First-principles data

Within PET-MAD-S 1.6 (machine-learned potential), BaSrS<sub>6</sub> (barium strontium sulfide) [#7] (2 + 2 superlattice) is found to have a compression modulus of 31 GPa.

Cd2SeS [P3m1] (2 + 2 superlattice) was studied in HSE06, where its compression modulus equals 54 GPa.

Within PET-OMat-S (machine-learned potential), MgHgS2 [I-42d] is found to have a compression modulus of 52 GPa.

Within SOGGA, BaCuSb [P63/mmc] is found to have a compression modulus of 52 GPa.

zincblende CdSe [#216] was studied in Stillinger-Weber (force field), where its compression modulus equals 54 GPa. Experiment gives CdSe (P63mc) a bulk modulus of 53 GPa.

intermetallic SrAg<sub>2</sub>Al [#63] was studied in PET-OMat-S (machine-learned potential), where its compression modulus equals 37 GPa.

K<sub>2</sub>AgF<sub>5</sub> (potassium silver fluoride) [#123] was studied in PET-MAD-S 1.6 (machine-learned potential), where its compression modulus equals 24 GPa.

Within GFN1-xTB (tight binding), ZrWSe4 [R3m] (1 + 1 superlattice) (remark: doubtful: it relaxed to a cell whose proportions differ from the given one's by over 8%) is found to have a compression modulus of 50 GPa.